Calculated properties

compound, symmetry, system, functional, remark, result
SrCu2SnSb2, "P-3m1, No. 164", -, DFT-HSE06, -, formation energy per atom -0.36 eV/atom
TlCuSe, "P63/mmc, No. 194", same cell size and shape as KCuSe, DFT-HSE06, -, E_onset (α = 10 μm⁻¹) 2.127 eV; power reflection coefficient at 589 nm 35.38 %; RI at 589 nm 3.881; k (589 nm) 0.448; RI at 193 nm 1.647; k (193 nm) 2.181
CaMgCo4, "F-43m, No. 216", -, r2SCAN-L, -, D(E) averaged from about 0.2 eV below to about 0.2 eV above EF 1.048 states/eV per atom; spin polarization near EF -76.59 %; largest single-site spin moment (m_max) 1.589 Bohr magnetons
Au3GaTe4, "I-42m, No. 121", -, MS1, doubtful: it includes the strain energy of another functional's geometry, formation energy per atom -0.18 eV/atom